Simulation summary

K2NpPuBr8 [P-1, triclinic] by HSE => theoretical band gap Eg 2.68 eV